Simulation summary

Ba4La2Cu6O13 in Fmmm | r2SCAN+U | shortest Cu–O distance 1.82 Å | shortest La–O distance 2.49 Å | shortest Ba–O distance 2.73 Å
VCrC in Fdd2 | DFT-r2SCAN | Drude plasma energy ħΩ_p 2.64 eV | rms Fermi velocity ⟨v_F²⟩^(1/2) 2.23 ×10⁵ m/s | ρ_0λ product 16.7 ×10⁻¹⁶ Ω m² | ω_p,min 2.48 eV | maximum plasma energy ħω_p 2.76 eV | product of resistivity and electron mean free path along the most favourable axis 16.1 ×10⁻¹⁶ Ω m²
cesium tellurium iodide (Cs2TeI6) in Fm-3m | r2SCAN+rVV10 | VBM-referenced center of mass of the occupied I 5p partial DOS -1.24 eV
Na5OsO6 in C2/m | DFT-r2SCAN | Os 5d electron count per atom (filled states) 4.8 | VBM-referenced center of mass of the occupied Os 5d partial DOS -6.25 eV | O 2p electron count per atom (filled states) 5.0 | VBM-referenced center of mass of the occupied O 2p partial DOS -3.24 eV
Zr3MoRh2 in P4/mmm | DFT-r2SCAN | Zr 4d PDOS at E_F (states/eV/Zr atom) 0.46 | Mo 4d PDOS at E_F (states/eV/Mo atom) 1.02 | Rh 4d PDOS at E_F (states/eV/Rh atom) 0.38
BaFe2IrO6(O2) in C2/m | r2SCAN+U | formation energy per atom -1.43 eV per atom
K2UTiS6 in Cm | DFT-r2SCAN | electron DOS effective mass 5.0 m0 | effective density of states at the conduction band edge at 300 K 2.8e+20 cm^-3 | gap to the next-higher conduction band 0.01 eV | m_h* 0.71 m0 | valence-band density-of-states effective mass 2.2 m0 | effective density of states at the valence band edge at 300 K 8e+19 cm^-3
RaTiO3 in Pm-3m | DFT-r2SCAN | Ti 3d electron count per atom (filled states) 2.0 | VBM-referenced center of mass of the occupied Ti 3d partial DOS -2.79 eV | O 2p electron count per atom (filled states) 5.1 | VBM-referenced center of mass of the occupied O 2p partial DOS -1.91 eV
UO2(H2PO2)2·H2O in P21/c | DFT-HSE06 | theoretical electronic band gap 4.51 eV
ScTaCo2Sb2 in Pmn21 | DFT-r2SCAN | bulk-to-shear modulus ratio 1.66 | longitudinal sound velocity 5.36 km/s | speed of sound (transverse waves) 3.10 km/s | Debye velocity 3.44 km/s | T_Debye 393 K | minimum lattice thermal conductivity κ_min 0.95 W/(m·K)
MgPdGa in P-6m2 | DFT-r2SCAN | reflectance at 450 nm 57 % | reflectance at 550 nm 59 % | reflectance at 633 nm 65 % | reflectance at 650 nm 65 %
MgZrMo in P4/nmm | DFT-r2SCAN | interband ε_2 averaged over 800–2500 nm 45
Ca3NiGe3 in C2/m | DFT-r2SCAN | G-modulus 39.2 GPa | elastic modulus 96.6 GPa | Poisson ratio 0.23 | crystal density 4.33 g/cm3 | bulk modulus 59.6 GPa | A_U 0.25
Sc3RhPdGa3Ge in P-6 | DFT-r2SCAN | interband ε_2 averaged over 800–2500 nm 28
CaAg2Ga2 in P4/nmm | DFT-r2SCAN | mean Bader effective charge Q_B of Ca 1.43 e | mean Bader effective charge Q_B of Ag -0.66 e | mean Bader effective charge Q_B of Ga -0.05 e
Sc8P4S3 in C2/m | DFT-r2SCAN | formation energy per atom -1.79 eV per atom